DFT results

HSE run on ZnCd₂Li₆Si₃Se₁₂ in Pc, No. 7 finished: calculated E_g (with SOC) = 3.52 eV
r2SCAN+rVV10 run on Na3Pd4Sc3Te14 in R3m finished: V/N = 26.6 Å^3/atom
HSE run on Sn₃B₄O₁₂ in R3̄, No. 148 finished: calculated band gap = 3.23 eV
r²SCAN run on Rh₂NiTi in P4/mmm, No. 123 (remark: the magnetic order is undecided) finished: magnetic moment = 0.00 Bohr magnetons per atom
HSE run on Pt₂AgSe₃ in P3̄m1, No. 164 finished: calculated band gap = 0.56 eV
G0W0 from r2SCAN (with r2SCAN's spin-orbit coupling added) run on Mo₂PbSrO₈ in I4̄, No. 82 finished: calculated E_g^dir (G0W0+SOC) = 5.15 eV, calculated G0W0+SOC direct–fundamental gap difference = 0.43 eV
r²SCAN run on Zn2TeS in Cm finished: magnetic moment = 0.00 Bohr magnetons per atom
r²SCAN run on NiBO3 in Cmcm finished: enthalpy of formation = -1.70 eV/atom